When cadmium cyanamide (CdCN2) (R-3m, #166) is calculated with HSE06 hybrid DFT (remark: doubtful), the average electron effective mass is 0.70 m_0.

When cobalt monoboride (CoB) (I41/amd, #141) (under biaxial strain of +1% in the (001) plane) is calculated with mBEEF, the calculated band-gap energy is 0.00 eV. Experimentally, unstrained CoB (Pnma) has a band gap of 0 eV (a metal, no gap).

We ran rVV10 on zinc molybdate (ZnMoO4) (C2/c, #15) and found that its B_0 is 60 GPa.

We ran HSE06 hybrid DFT on CrAgLiO4 (I-4, #82) and found that its a-axis lattice constant is 5.087 angstrom, its c is 8.118 angstrom, its calculated density is 3.648 g/cm3 and its average nearest-neighbor distance ⟨d_NN⟩ is 1.785 angstrom.

We ran HSE06 hybrid DFT on Sn2CuAg2 (I4mm, #107) and found that its V/N is 20.2 Å^3/atom.

We ran r2SCAN+rVV10 on Pb2H2Cl4 (P21/c, #14) and found that its V/N is 25.9 Å^3/atom.

When Ni6Nb7 mu phase (-1% axial strain in the [1-100] direction) is calculated with r2SCAN meta-GGA, the density of states N(E) averaged over approximately E_F ± 0.4 eV is 0.973 states/eV per atom, the strain energy E_s is 1.261 meV per atom and the uniaxial stress σ (positive in tension) is -2.587 GPa.

We ran BEEF-vdW on NpRh2Ge2 (I4/mmm) (+3% uniaxial strain along [001]) (remark: doubtful: the cell isn't fully relaxed) and found that its net magnetic moment μ is 0.90 μB/atom.

We ran r2SCAN meta-GGA on PbNi9Fe2 (P4/mmm, #123) (with the lattice vectors of Fe2Ni9Ge) and found that its density of states N(E) averaged over approximately E_F ± 0.4 eV is 0.548 states/eV per atom, its spin polarization near the Fermi level is -46.11 %, its arithmetic mean of the Voigt and Reuss shear moduli is 110.4 GPa, its aggregate Young's modulus Y (VRH) is 290.3 GPa, its elastic modulus C11 is 367.3 GPa and its elastic modulus C12 is 219.6 GPa.

When InMgCu2Ag2Sc2 (P-4m2, #115) (with the lattice vectors of Sc2Ag2Cu2InGa) is calculated with DFT-LDA, the density of states N(E) averaged over approximately E_F ± 0.2 eV is 0.514 states/eV per atom.

When GaAlAg2O4 (P2/m, #10) is calculated with revM11, the calculated band-gap energy is 8.33 eV.

When oxygen difluoride (OF2) (Fm-3m, #225) is calculated with vdW-DF-cx, the V/N is 10.0 Å^3/atom.

When bismuth telluride (Bi2Te3) (P-3m1, #164) is calculated with DFT-LDA, the direction-averaged hole mass m_h (harmonic mean) is 0.428 m_0. As measured, Bi2Te3 (R-3m) has a hole mass of 0.2 m_e (300 K).

When Ba4SrCdN2Bi2 (Cmmm, #65) is calculated with SevenNet-0 (machine-learned potential), the E_form is -0.73 eV atom⁻¹.

When MgLa2C2 (I4/mmm) is calculated with DFT (PBEsol), the a-axis lattice constant is 3.884 angstrom, the c is 13.64 angstrom, the calculated density is 5.264 g/cm3 and the average nearest-neighbor distance ⟨d_NN⟩ is 2.298 angstrom.

When Tl2GeI4 (I4/mmm) is calculated with r2SCAN meta-GGA, the V/N is 41.8 Å^3/atom.

We ran r2SCAN meta-GGA on HfPo (P63/mmc, #194) and found that its calculated density is 12.47 g/cm3, its average nearest-neighbor distance ⟨d_NN⟩ is 3.036 angstrom, its a-axis lattice constant is 3.730 angstrom, its c is 8.562 angstrom and its Hf-site bond length averaged over the 6 nearest neighbours is 3.036 angstrom. Experimentally, it has a = 4.058, c = 6.717 Å (NiAs type, 298 K).

We ran rev-vdW-DF2 on Mo2Ti2SSe7 (P3m1, #156) and found that its V/N is 20.8 Å^3/atom.

We ran rev-vdW-DF2 on TiSiC2 (R3m, #160) and found that its density of states N(E) averaged over approximately E_F ± 0.2 eV is 0.412 states/eV per atom.

When C16H28CuN2O2 (C2/c, #15) (ε_biax = -2.25% in the (100) plane, all other strains zero) is calculated with HSE06+D3, the average nearest-neighbor distance ⟨d_NN⟩ is 1.140 angstrom, the shortest C–neighbor distance in the first coordination shell is 1.079 angstrom and the longest C bond length in the first coordination shell is 1.504 angstrom.

We ran HSE06 hybrid DFT on AlGa5B2N8 (P3m1, #156) (at a pressure of 6 GPa) and found that its volume strain ε_V is -2.538 %.

We ran TM on AlNiPdTi (P-6m2, #187) (with the lattice vectors of HfPdNiAl) and found that its density of states N(E) averaged over approximately E_F ± 0.2 eV is 0.763 states/eV per atom.

When rubidium lead trichloride (RbPbCl3) (R-3c, #167) is calculated with WC, the E_form is -1.62 eV atom⁻¹.

We ran AM05 on MnScGe (Pnma, #62) (remark: doubtful: it includes the strain energy of another functional's geometry) and found that its E_form is -0.56 eV atom⁻¹.